DFT results

We ran DFT-r2SCAN on Ni on Al's site in rhombohedral LaAlO3 in R-3c (in its lowest form at each charge) (remark: rough, as the host's stress is far from linear; the supercell may bias an open shell's anisotropy; not checked against measurements) and found that its lowest principal value of the elastic dipole tensor for q = -1, EF = E_VBM (positive = expansive) is 7.9 eV, its median eigenvalue of Pij for q = -1 and EF = Ev (positive = lattice expansion) is 9.3 eV and its maximum eigenvalue of the elastic dipole tensor Pij for q = -1 and EF = E_VBM (positive = expansive) is 9.3 eV. We ran DFT-HSE06 on Cl_O–Sr_Zr in monoclinic ZrO2 (most stable configuration of each charge state) (remark: the supercell may bias an open shell's anisotropy; unreliable, as a carrier is only weakly bound; not checked against measurements) and found that its lowest principal value of the elastic dipole tensor for q = -2, EF = E_VBM (positive = expansive) is 11.7 eV, its median eigenvalue of Pij for q = -2 and EF = Ev (positive = lattice expansion) is 28.9 eV and its maximum eigenvalue of the elastic dipole tensor Pij for q = -2 and EF = E_VBM (positive = expansive) is 38.2 eV. We ran DD-r2SCAN on O on F's site next to a vacancy of F in CaF2 in Fm-3m (in its lowest form at each charge) (remark: the supercell may bias an open shell's anisotropy; not checked against measurements) and found that its lowest principal value of the elastic dipole tensor for q = -1, EF = E_VBM (positive = expansive) is 3.1 eV, its median eigenvalue of Pij for q = -1 and EF = Ev (positive = lattice expansion) is 3.7 eV and its maximum eigenvalue of the elastic dipole tensor Pij for q = -1 and EF = E_VBM (positive = expansive) is 4.1 eV. When a vanadium substitutional on Si neighboring a C vacancy in 4H-SiC in No. 186 (most stable configuration of each charge state) is calculated with HSEsol (remark: not checked against measurements), the lowest principal value of the elastic dipole tensor for q = -1, EF = E_VBM (positive = expansive) is -15.6 eV, the median eigenvalue of Pij for q = -1 and EF = Ev (positive = lattice expansion) is 3.9 eV and the maximum eigenvalue of the elastic dipole tensor Pij for q = -1 and EF = E_VBM (positive = expansive) is 3.9 eV. We ran DD-r2SCAN on Sb on Ge's site next to a vacancy of Ge in diamond-cubic Ge in Fd-3m (in its lowest form at each charge) and found that its lowest eigenvalue of the elastic dipole tensor in charge state 0 (positive for lattice expansion) is -12.1 eV, its intermediate eigenvalue of the elastic dipole tensor in charge state 0 (positive for lattice expansion) is -1.9 eV and its highest principal component of the elastic dipole tensor, P_max (charge state 0, positive for expansion of the host) is 3.0 eV. When B_Al–S_N in wurtzite AlN (most stable configuration of each charge state) is calculated with DD-r2SCAN (remark: not checked against measurements), the lowest principal value of the elastic dipole tensor for q = +1, EF = E_VBM (positive = expansive) is -3.1 eV, the median eigenvalue of Pij for q = +1 and EF = Ev (positive = lattice expansion) is 2.1 eV and the maximum eigenvalue of the elastic dipole tensor Pij for q = +1 and EF = E_VBM (positive = expansive) is 8.8 eV. We ran DFT-r2SCAN on Ti_B in cubic BAs (most stable configuration of each charge state) (remark: not checked against measurements) and found that its lowest eigenvalue of the elastic dipole tensor in charge state 0 (positive for lattice expansion) is 17.0 eV, its intermediate eigenvalue of the elastic dipole tensor in charge state 0 (positive for lattice expansion) is 17.0 eV and its highest principal component of the elastic dipole tensor, P_max (charge state 0, positive for expansion of the host) is 21.0 eV. We ran DFT-r2SCAN on Sb_Si–V_Si in diamond cubic Si (most stable configuration of each charge state) (remark: the spin is unsure) and found that its lowest principal value of the elastic dipole tensor for q = +1, EF = E_VBM (positive = expansive) is -10.1 eV, its median eigenvalue of Pij for q = +1 and EF = Ev (positive = lattice expansion) is -4.2 eV and its maximum eigenvalue of the elastic dipole tensor Pij for q = +1 and EF = E_VBM (positive = expansive) is 6.7 eV. We ran DFT-HSE06 on Pd_Ga in zinc-blende GaP (most stable configuration of each charge state) (remark: not checked against measurements) and found that its lowest principal value of the elastic dipole tensor for q = -2, EF = E_VBM (positive = expansive) is -5.1 eV, its median eigenvalue of Pij for q = -2 and EF = Ev (positive = lattice expansion) is 2.1 eV and its maximum eigenvalue of the elastic dipole tensor Pij for q = -2 and EF = E_VBM (positive = expansive) is 2.1 eV. We ran DFT-r2SCAN on Al_Si–V_O in tetragonal ZrSiO4 in No. 141 (most stable configuration of each charge state) (remark: not checked against measurements) and found that its lowest principal value of the elastic dipole tensor for q = +1, EF = E_VBM (positive = expansive) is -2.2 eV, its median eigenvalue of Pij for q = +1 and EF = Ev (positive = lattice expansion) is 3.0 eV and its maximum eigenvalue of the elastic dipole tensor Pij for q = +1 and EF = E_VBM (positive = expansive) is 13.6 eV. When Sn_Si–F_i in quartz (SiO2) in No. 154 (most stable configuration of each charge state) is calculated with DD-r2SCAN (remark: the supercell may bias an open shell's anisotropy; not checked against measurements), the lowest eigenvalue of the elastic dipole tensor in charge state 0 (positive for lattice expansion) is 2.7 eV, the intermediate eigenvalue of the elastic dipole tensor in charge state 0 (positive for lattice expansion) is 5.7 eV and the highest principal component of the elastic dipole tensor, P_max (charge state 0, positive for expansion of the host) is 13.0 eV. When V_Ga–H_i in zinc-blende GaAs (most stable configuration of each charge state) is calculated with DFT-HSE06, the lowest principal value of the elastic dipole tensor for q = -1, EF = E_VBM (positive = expansive) is -5.7 eV, the median eigenvalue of Pij for q = -1 and EF = Ev (positive = lattice expansion) is -1.8 eV and the maximum eigenvalue of the elastic dipole tensor Pij for q = -1 and EF = E_VBM (positive = expansive) is -0.7 eV. When Ga_Ge–H_i in rutile GeO2 in No. 136 (most stable configuration of each charge state) is calculated with DFT-r2SCAN (remark: not checked against measurements), the lowest eigenvalue of the elastic dipole tensor in charge state 0 (positive for lattice expansion) is 4.1 eV, the intermediate eigenvalue of the elastic dipole tensor in charge state 0 (positive for lattice expansion) is 7.9 eV and the highest principal component of the elastic dipole tensor, P_max (charge state 0, positive for expansion of the host) is 11.3 eV. When C_O–Y_Hf in monoclinic HfO2 in No. 14 (most stable configuration of each charge state) is calculated with DD-r2SCAN (remark: not checked against measurements), the lowest principal value of the elastic dipole tensor for q = +3, EF = E_VBM (positive = expansive) is 1.0 eV, the median eigenvalue of Pij for q = +3 and EF = Ev (positive = lattice expansion) is 13.9 eV and the maximum eigenvalue of the elastic dipole tensor Pij for q = +3 and EF = E_VBM (positive = expansive) is 21.3 eV. We ran DD-r2SCAN on Si_Al–Si_Al in theta-Al2O3 (most stable configuration of each charge state) (remark: not checked against measurements) and found that its lowest principal value of the elastic dipole tensor for q = -2, EF = E_VBM (positive = expansive) is 11.9 eV, its median eigenvalue of Pij for q = -2 and EF = Ev (positive = lattice expansion) is 11.9 eV and its maximum eigenvalue of the elastic dipole tensor Pij for q = -2 and EF = E_VBM (positive = expansive) is 39.7 eV. When As on N's site next to Fe on Ga's site in wurtzite GaN in P63mc (in its lowest form at each charge) is calculated with DFT-HSE06 (remark: not checked against measurements), the lowest principal value of the elastic dipole tensor for q = -1, EF = E_VBM (positive = expansive) is 22.6 eV, the median eigenvalue of Pij for q = -1 and EF = Ev (positive = lattice expansion) is 23.3 eV and the maximum eigenvalue of the elastic dipole tensor Pij for q = -1 and EF = E_VBM (positive = expansive) is 23.8 eV. When C_N–V_N in orthorhombic Si2N2O in No. 36 (in the lowest-lying minimum on its diffusion path) is calculated with DD-r2SCAN (remark: a rival form or path lies close; not checked against measurements), the lowest eigenvalue of the elastic dipole tensor in charge state 0 (positive for lattice expansion) is -6.1 eV, the intermediate eigenvalue of the elastic dipole tensor in charge state 0 (positive for lattice expansion) is 1.3 eV and the highest principal component of the elastic dipole tensor, P_max (charge state 0, positive for expansion of the host) is 9.0 eV. When Be on Al's site next to Te on As's site in zinc-blende AlAs in F-43m (in its lowest form at each charge) is calculated with DD-r2SCAN (remark: not checked against measurements), the lowest eigenvalue of the elastic dipole tensor in charge state 0 (positive for lattice expansion) is -0.2 eV, the intermediate eigenvalue of the elastic dipole tensor in charge state 0 (positive for lattice expansion) is -0.2 eV and the highest principal component of the elastic dipole tensor, P_max (charge state 0, positive for expansion of the host) is 0.4 eV. When S_N–Si_B in cubic BN in No. 216 (most stable configuration of each charge state) is calculated with DD-r2SCAN (remark: not checked against measurements), the lowest eigenvalue of the elastic dipole tensor in charge state 0 (positive for lattice expansion) is 31.4 eV, the intermediate eigenvalue of the elastic dipole tensor in charge state 0 (positive for lattice expansion) is 48.7 eV and the highest principal component of the elastic dipole tensor, P_max (charge state 0, positive for expansion of the host) is 65.9 eV. When Cr on Sn's site in rutile SnO2 in P42/mnm (in its lowest form at each charge) is calculated with DFT-r2SCAN (remark: the spin is unsure; the supercell may bias an open shell's anisotropy; not checked against measurements), the lowest principal value of the elastic dipole tensor for q = +1, EF = E_VBM (positive = expansive) is -14.1 eV, the median eigenvalue of Pij for q = +1 and EF = Ev (positive = lattice expansion) is -13.5 eV and the maximum eigenvalue of the elastic dipole tensor Pij for q = +1 and EF = E_VBM (positive = expansive) is -9.5 eV. When Hf_Ga–Li_Ga in beta-Ga2O3 in No. 12 (most stable configuration of each charge state) is calculated with DFT-r2SCAN (remark: the supercell may bias an open shell's anisotropy; not checked against measurements), the lowest principal value of the elastic dipole tensor for q = +1, EF = E_VBM (positive = expansive) is 8.1 eV, the median eigenvalue of Pij for q = +1 and EF = Ev (positive = lattice expansion) is 11.0 eV and the maximum eigenvalue of the elastic dipole tensor Pij for q = +1 and EF = E_VBM (positive = expansive) is 11.8 eV. When S_i in B1 MgO (in the lowest-lying minimum on its diffusion path) is calculated with DFT-PBEsol (remark: a rival form or path lies close; not checked against measurements), the lowest eigenvalue of the elastic dipole tensor in charge state 0 (positive for lattice expansion) is 24.4 eV, the intermediate eigenvalue of the elastic dipole tensor in charge state 0 (positive for lattice expansion) is 27.2 eV and the highest principal component of the elastic dipole tensor, P_max (charge state 0, positive for expansion of the host) is 36.7 eV. When Al_Si–V_O in tetragonal HfSiO4 in No. 141 (most stable configuration of each charge state) is calculated with DFT-HSE06 (remark: the supercell may bias an open shell's anisotropy; not checked against measurements), the lowest eigenvalue of the elastic dipole tensor in charge state 0 (positive for lattice expansion) is 0.2 eV, the intermediate eigenvalue of the elastic dipole tensor in charge state 0 (positive for lattice expansion) is 0.7 eV and the highest principal component of the elastic dipole tensor, P_max (charge state 0, positive for expansion of the host) is 7.4 eV. When Sn_i in cubic InP in No. 216 (in the lowest-lying minimum on its diffusion path) is calculated with DFT-r2SCAN (remark: a rival form or path lies close; this method missed its lab check), the lowest eigenvalue of the elastic dipole tensor in charge state 0 (positive for lattice expansion) is 6.9 eV, the intermediate eigenvalue of the elastic dipole tensor in charge state 0 (positive for lattice expansion) is 15.8 eV and the highest principal component of the elastic dipole tensor, P_max (charge state 0, positive for expansion of the host) is 23.0 eV.